DFT results

Vacancy-mediated migration of Be in C1 Mo1 (space group P-6m2) (substitutional on the Mo site, paired with a Mo vacancy, chemical potentials limited by the elemental phases or spontaneous vacancy formation, competing compounds neglected) was studied in PBEsol on r2SCAN geometries (remark: the same calculation in r2SCAN missed its lab check; diffusion in real samples may be far faster), where its activation energy of diffusion with equilibrium vacancies (Mo-rich) equals 8.54 eV and its activation energy of diffusion with equilibrium vacancies (C-rich) equals 8.09 eV. Within optB86b-vdW on r2SCAN geometries, vacancy-mediated migration of Zr in N1 V2 (space group P-31m) (substitutional on the V site, paired with a V vacancy, chemical potentials limited by the elemental phases or spontaneous vacancy formation, competing compounds neglected) (remark: the same calculation in r2SCAN missed its lab check; diffusion in real samples may be far faster) is found to have an activation energy of diffusion with equilibrium vacancies (V-rich) of 5.16 eV and an activation energy of diffusion with equilibrium vacancies (N-rich) of 3.52 eV. Ni migration by the vacancy mechanism in NbSi2 (space group P6222) (on Si's site, paired with a vacancy of Si, rich limits set by the pure elements or spontaneous vacancies, ignoring other compounds) was studied in DFT-r2SCAN (remark: this method missed its lab check; diffusion in real samples may be far faster), where its activation energy of diffusion with equilibrium vacancies (Nb-rich) equals 2.36 eV and its activation energy of diffusion with equilibrium vacancies (Si-rich) equals 3.16 eV. Vacancy-mediated migration of Be in Al1 Sc1 (space group Pm-3m) (substitutional on the Al site, paired with an Al vacancy, chemical potentials limited by the elemental phases or spontaneous vacancy formation, competing compounds neglected) was studied in RPBE on r2SCAN geometries (remark: the same calculation in r2SCAN missed its lab check; the whole cell distorts, so it may depend on the cell's size; an upper bound; diffusion in real samples may be far faster), where its activation energy of diffusion with equilibrium vacancies (Sc-rich) equals 2.84 eV and its activation energy of diffusion with equilibrium vacancies (Al-rich) equals 3.70 eV.